Task: estimate the ωB97M-V//PBE0-D3(BJ) result for the gas-phase reaction ZnH(OMe) → ZnH2 + HCHO (remark: not checked against measurements).
Answer: ΔH_rxn at 298 K 122.5 kJ mol⁻¹, ΔG (298 K, 1 bar) 86 kJ mol⁻¹, ΔG (500 K, 1 bar) 60 kJ mol⁻¹ and ΔG (700 K, 1 bar) 34 kJ mol⁻¹

Task: estimate the ωB97M(2)//PBE0-D3(BJ) result for the gas-phase reaction Ge(OEt)4 → GeH(OEt)3 + MeCHO (remark: not checked against measurements).
Answer: ΔH_rxn at 298 K 109.3 kJ mol⁻¹

Q: What does r²SCAN-D4//PBE0-D3(BJ) give for the gas-phase reaction TiCl3(NEt2) → TiCl3(NHEt) + C2H4 (remark: not checked against measurements)?
A: The ΔH_rxn at 298 K is 91.7 kJ mol⁻¹.

Q: What does ωB97M-V//PBE0-D3(BJ) in PySCF give for the gas-phase reaction CH3C(CH3)C(CH3)CH3 → CH3C(CH3)CCH3 + CH3 (remark: not checked against measurements)?
A: The ΔrH(298 K) is 405.5 kJ mol⁻¹.

Task: estimate the r²SCAN-D4//PBE0-D3(BJ) result for the gas-phase reaction ZrCp2Cl2 + NH3 → ZrCpCl2(NH2) + CpH (remark: not checked against measurements).
Answer: ΔH_rxn at 298 K 76.9 kJ mol⁻¹

Q: What does PBE0-D3(BJ)//ωB97X-D3(BJ) give for gas-phase abstraction from MoF5 by CH3 to form MoF4 and CH3F (remark: the same calculation in ωB97M-V missed its lab check on transition metals' reaction enthalpies)?
A: The ΔrH(298 K) is -72.3 kJ mol⁻¹.

Task: estimate the r²SCAN-D4//ωB97X-D3(BJ) result for the homogeneous gas reaction in which RhCl(CO)2 and Zn(C2H5)2 swap ligands to yield Rh(C2H5)(CO)2 and Zn(C2H5)Cl (remark: not checked against measurements).
Answer: ΔrH(298 K) -91.4 kJ mol⁻¹

Task: estimate the rev-vdW-DF2//PBE0-D3(BJ) result for the gas-phase reaction Hf(N(CH3)2)3Cp → HfH(N(CH3)2)2Cp + CH3NCH2 (remark: not checked against measurements).
Answer: ΔrH(298 K) 173.0 kJ mol⁻¹